Calculated properties

AsCa₅GeNaO₂ [Pmma, orthorhombic] | r²SCAN | volume: 20 Å³/atom
BaCdTe₂ [I4/mcm, tetragonal] | r²SCAN+rVV10 | volume: 33 Å³/atom
Si₅Sr₇Zn₅ [P6̄m2, hexagonal] | r²SCAN+rVV10 | volume: 27 Å³/atom
AsInMg₄Te₄ [Cmc2₁, orthorhombic] | HSE | volume: 33 Å³/atom